First-principles data

When the O atom (of those within 4 Å) whose 1s level changes most at an O vacancy (charge +2) in amorphous phase of In-Ga-Zn-O with 3:1:2 cation stoichiometry is calculated with LAK with a full core hole on r²SCAN geometries (remark: such values missed their lab check; a learned potential made the glass; some sites include a lasting rearrangement of the glass), the O K-edge NEXAFS centroid position over 528–548 eV, highest among 16 sites, after broadening by 1 eV and aligning to the peak measured for ZnO is 538.91 eV, the dispersion (1 s.d.) of oxygen K-edge X-ray absorption centroids across 16 sites is 0.28 eV, the ΔE_onset at the O K absorption edge (same atom, with defect minus without), mean over 16 sites is -0.06 eV, the shift of the O K-edge absorption threshold with respect to the same atom in the absence of the defect, minimum across 16 sites is -0.84 eV, the displacement of the oxygen K-edge absorption threshold energy from the same atom's defect-free value, maximum over 16 sites is 0.58 eV and the 1σ width of the distribution of O K-edge absorption onset shifts over 16 sites is 0.43 eV.
We ran r²SCAN + a Boltzmann size-effect model on ZrSi2-type Ge2Lu (averaged over orientations, single crystal with fully diffuse surfaces) (remark: not checked against measurements; its bulk resistivity comes from a calculation that missed its lab check) and found that its electrical resistivity at T = 295 K for a square cross-section interconnect line with 5 nm width is 58.9 μΩ-cm, its electrical resistivity at T = 295 K for a square cross-section interconnect line with 10 nm width is 43.0 μΩ-cm, its electrical resistivity at T = 295 K for a square cross-section interconnect line with 20 nm width is 35.2 μΩ-cm and its electrical resistivity at T = 295 K for a square cross-section interconnect line with 50 nm width is 30.8 μΩ-cm.
When an O atom (bonded to 2 In and 1 Ga; 3.19 Å from the defect) at an O vacancy holding one H (charge +1; as H on metal; the missing O was bonded to 3 In and 1 Ga; nearest metals In at 1.9 Å, In at 2.2 Å, In at 2.6 Å, Ga at 2.7 Å and In at 3.8 Å) in amorphous In-Ga-Zn oxide (In:Ga:Zn = 3:2:1) is calculated with HSE06 on r²SCAN geometries (remark: such values missed their lab check; a learned potential made the glass), the nuclear quadrupole coupling constant C_Q of ¹⁷O is 5.64 MHz.
When the etch reaction ZrF4(s) + 2 HBr(g) → ZrF2Br2(g) + 2 HF(g) of bulk ZrF4 in C2/c is calculated with HSE06-D3(BJ)//r²SCAN+rVV10 (remark: only r2SCAN+rVV10 has a lab check's verdict), the ΔE_rxn per atom removed (overall reaction) is 2.52 eV.
When the reaction H2* → 2 H* on Ru(0001) precovered with 0.6 cymene per nm² (1.59 nm² cell, cymene: p-cymene) is calculated with RPBE//rev-vdW-DF2 (remark: not checked against measurements), the reaction energy with each species adsorbed separately is -0.57 eV.
We ran optB88-vdW//rev-vdW-DF2 on C2H5 on the Si-terminated C49-TiSi2(021) surface (a < c < b) (remark: the same calculation in rev-vdW-DF2 missed its lab check) and found that its E_f (vs. CH4(g), H2(g)) is 0.39 eV.
When a free-standing (110) slab of polar orthorhombic (Pca21) Hf0.5Zr0.5O2 with 8 cation layers (polar axis c, Hf and Zr in alternate planes, with 1 HCl taken up on each face per 37 Å² cell) is calculated with r²SCAN+rVV10 (remark: not checked against measurements), the polar displacement ratio u_mid/u_bulk (mid-film component along u_bulk) is 92 %, the mid-film cation–anion polar displacement (in-plane magnitude) is 0.265 angstrom and the size of the out-of-plane polar shift between the cation and anion sublattices in the middle of the film is 0.000 angstrom.
We ran LAK on Zr3Cu4Ge2 in P-62m (r2SCAN structure) and found that its vF (Fermi-surface average) is 2.94 ×10⁵ m/s.
When Zn and Ta co-doped wurtzite AlN (8.33% and 4.17% of cation sites, respectively) (stress-free, one quasi-random Al42Zn4Ta2N48 cell) is calculated with DFT (r2SCAN) (remark: the same calculation in r2SCAN+rVV10 missed its lab check), the ion-clamped dielectric constant perpendicular to c is 4.49 and the ε∞,∥ is 4.69.
When an In atom (bonded to 6 O at 2.11 to 2.43 Å) in amorphous In-Ga oxide (In:Ga = 3:1) (defect-free, quenched sample 1) is calculated with r²SCAN with semicore states (remark: such values missed their lab check, which had only other elements; a learned potential made the glass; the sign means little, as η is near 1), the C_Q(¹¹⁵In) is 210 MHz.
We ran DD-PBE0 on a peroxide O-O bond arising from self-trapping of holes (net charge +2) in low-density InGaZnO4 glass (ρ = 5.53 g·cm⁻³) (on atoms within a few Å of an O site at the top of the valence band, originally bonded to Ga at 1.84 Å, Zn at 1.87 Å, Zn at 1.91 Å, Fermi level at the conduction band minimum, against the perfect film) (remark: a learned potential made the glass; not checked against measurements, and a related check on crystals missed; one site in one model) and found that its formation energy of the defect in the +2 charge state is 4.41 eV.
We ran DFT (r2SCAN) on interstitial H at the coincidence interface of Si-terminated NiSi2(111) with Ta-terminated WC-type TaN(0001) (one solute atom per 0.88 nm², matched at 7:12 surface cells, rotated by 10.9°, TaN strained by -1% and -1%) (remark: this method missed its lab check; an idealized interface, with no sites tried inside the TaN; the host has moments that may be an artifact; the conductor would break within itself first) and found that its Rice-Wang change in work of separation per solute atom, solute on the NiSi2 fracture surface (negative if embrittling) is -0.16 eV and its change in work of separation per unit area, solute on the NiSi2 fracture surface is -0.03 J/m2.
When an O vacancy with added H near the interface of amorphous Al2O3 on β-Ga2O3(-201) (1.1 Å into the β-Ga2O3 from interface 1) is calculated with hybrid DFT (HSE06) (remark: one site in one model; the passivant doesn't stay bonded at the defect; its depth differs with its charge; this method missed its lab check), the ε(+3/+1) − E_VBM(β-Ga2O3) is 2.34 eV.
When the InBr3 + C2H4 dissociation channel of the isolated InBr3(C2H4) molecule is calculated with CCSD(T)//ωB97X-D3(BJ) (remark: not checked against measurements), the D_0 is 0.50 eV.
We ran ωB97M-V//ωB97X-D3(BJ) on gaseous Si(NMe2)(OMe)3 (name: (dimethylamino)trimethoxysilane) and found that its N 2p character of the orbital vacated on vertical ionization is 68 %, its H 1s character of the orbital vacated on vertical ionization is 18 %, its O 2p character of the orbital vacated on vertical ionization is 6 % and its root-mean-square (RMS) radius of the orbital from which the electron is removed in vertical ionization is 1.6 angstrom.
When the reaction Si-O + NH3 → Si-NH2 + H-O of one molecule with one Si-O bond in normal-density amorphous SiO2 generated by bond switching (at one 1.61 Å bond picked as typical, with the attacked Si bonded to 4 O, and the leaving O to 2 Si at an angle of 146° to the bond) is calculated with transition-state theory on r²SCAN+rVV10 (remark: not checked against measurements; the glass is a bond-switching model; other bonds change too; no tunnelling or back reaction), the log10 of the reaction rate per bond in s⁻¹ at 400 °C, in equilibrium with the gas at 1 bar is -9.0 and the log10 of the reaction rate per bond in s⁻¹ at 900 °C, in equilibrium with the gas at 1 bar is -3.0.
We ran PBEsol on r²SCAN+rVV10 geometries on rutile TiO2 with 1 Ti replaced by Al and 1 interstitial hydrogen in a supercell of 8 formula units (lowest arrangement found, (101) film clamped to the lattice of IrO2, space group P1, the ideal rutile cell's axes) (remark: this method missed its lab check; for one orientation of the dopants) and found that its optical relative permittivity parallel to a is 6.69, its ion-clamped dielectric constant along b is 6.40 and its ε∞ along c is 7.54.
We ran optB88-vdW//rev-vdW-DF2 on SiBr2Cl(a) → SiBrCl(a) + Br(a) on the Si-terminated (110) face of Mo3Si (remark: the same calculation in rev-vdW-DF2 missed its lab check) and found that its transition-state energy relative to the adsorbed reactant is 0.22 eV.
We ran harmonic transition-state theory on RPBE//rev-vdW-DF2 on the reaction Ru(acac)2* + H* → Ru(acac)* + Hacac* on Ru/Si-terminated CsCl-type RuSi(110) (Hacac: acetylacetone (enol), acac: acetylacetonate) (remark: the surface itself rearranges; the barrier may be too low, as DFT didn't follow the whole path; DFT didn't follow the whole path) and found that its log10 k_fwd (s⁻¹ per site, unit coverages) at 200 °C is 3.8, its log10 k_fwd (s⁻¹ per site, unit coverages) at 300 °C is 5.5, its log10 k_fwd (s⁻¹ per site, unit coverages) at 400 °C is 6.7 and its log10 of the reverse rate coefficient in s⁻¹ per surface site at 300 °C, for unit coverages of the reacting species is 3.1.
When an interstitial of S within the atomic layer of free-standing single-layer TiS3 is calculated with r²SCAN+rVV10+SOC (remark: the same atoms are lower as another defect; such values missed their lab check), the transition level ε(2+/+) measured from the VBM is -0.56 eV, the transition level ε(2+/+) measured down from the CBM is 1.08 eV, the defect level ε(+2/+1) with respect to the vacuum level is -6.15 eV, the transition level ε(+/0) measured from the VBM is -0.01 eV, the donor ionization energy (+/0) is 0.53 eV and the defect level ε(+1/0) with respect to the vacuum level is -5.59 eV.
We ran rev-vdW-DF2//r²SCAN+rVV10 on AsH3 adsorbed on the β-Si3N4(0001) surface bearing 6.0 F and 6.0 NH groups per nm² (coverage 0.67 per nm², intact) (remark: not checked against measurements) and found that its Ead (negative values indicate attraction to the surface) is -0.24 eV.
When the Mo(CO)5 + CO dissociation channel of the isolated Mo(CO)6 molecule is calculated with ωB97M-V//ωB97X-D3(BJ) (remark: not checked against measurements), the D_0 is 1.57 eV.
When the gas-phase dissociative ionization e⁻ + MgCl(NHMe) → Mg(NHMe) + Cl⁺ + 2 e⁻ is calculated with CCSD(T)//ωB97X-D3(BJ) (remark: not checked against measurements), the reaction threshold energy from thermochemistry at 0 K is 17.75 eV.
When the reaction Al(iPr-amd)(CH3)* → Al(CH3)* + iPr-amd* on Al-terminated θ-CuAl2(001) (iPr-amd: N,N'-diisopropylacetamidinate) is calculated with r²SCAN+rVV10//rev-vdW-DF2 (remark: the same calculation in rev-vdW-DF2 missed its lab check; the saddle has no imaginary mode on a rigid slab), the transition-state energy relative to the adsorbed reactant is 1.21 eV.
We ran ωB97X-D3(BJ) on gaseous Ru(dmpd)⁺ (singlet, cation of: (2,4-dimethylpentadienyl)ruthenium) and found that its Ru partial atomic charge (Hirshfeld) is 0.61 e and its Hirshfeld charge on the 2,4-dimethylpentadienyl ligand is 0.39 e.
When indium and tantalum co-doped Hf0.5Zr0.5O2, antipolar orthorhombic phase (Pbca), at 6.25% and 6.25% of cation sites, respectively (stress-free, one quasi-random Hf14Zr14In2Ta2O64 cell) is calculated with DFT-LDA (remark: not checked against measurements), the relative energy (polar Pca2_1 phase = 0) is -14.4 meV per formula unit.
We ran hybrid DFT (HSE06) on the vacancy-H pair (V_Mg–H_i) in magnesium oxide (MgO) (in its lowest form at each charge) (remark: the supercell may bias an open shell's anisotropy; not checked against measurements) and found that its lowest principal value of the force dipole tensor at defect charge q = 0 (positive when it dilates the crystal) is -1.1 eV, its intermediate eigenvalue of the elastic dipole tensor in charge state 0 (positive for lattice expansion) is 3.8 eV and its largest principal value of the elastic dipole tensor in charge state 0 (positive for lattice expansion) is 3.8 eV.
When the gas-phase dissociative electron attachment e⁻ + Se(NH2)(OiPr) → Se(NH2)⁻ + OiPr is calculated with ωB97M-V//ωB97X-D3(BJ) (remark: not checked against measurements), the reaction threshold energy from thermochemistry at 0 K is 0.94 eV.
We ran ωB97M-V//ωB97X-D3(BJ) on the gas-phase dissociation TeHEt⁻ (in loosely held pieces) → TeH⁻ + C2H5 (remark: not checked against measurements) and found that its D(0 K) is 0.14 eV.
We ran r²SCAN+rVV10 on H2S on GaN(0001) where there are three Cl to every four outermost Ga atoms (coverage 0.95 per nm², intact) (remark: the slab has an unscreened polarization field; a bond of the surface opens) and found that its surface deformation energy is 1.52 eV, its adsorbate preparation energy is 0.02 eV, its adsorbate-slab interaction energy, excluding deformation energies is -1.99 eV, its adsorption energy contribution from nonlocal vdW correlation is -0.19 eV, its change in vibrational zero-point energy (ZPE) due to adsorption is 0.11 eV and its ω_max of the adsorbate (harmonic) is 2491 cm-1.
We ran ωB97X-D3(BJ) on gaseous H2S (name: hydrogen sulfide) and found that its distance from central S to ligand H is 1.338 angstrom and its H–S–H valence angle is 93 degrees.
When the first intermediate in the aqueous cleavage of the Si-N bond of Si(OH)3-NHSiH3 (a cluster model of silicon nitride) by HF2⁻ with NH4⁺ (3 further explicit waters, etchant at 1 mol/L, its parts already together, associative path; at this point: adduct) is calculated with ωB97M-V/SMD//B3LYP-D4, the Wiberg bond index of the Si–N bond to the leaving group is 0.76, the net atomic charge of the silicon centre from intrinsic atomic orbitals is 1.85 e, the IAO-derived partial atomic charge on the N being displaced is -1.19 e and the Wiberg bond order of the new Si–F bond is 0.43.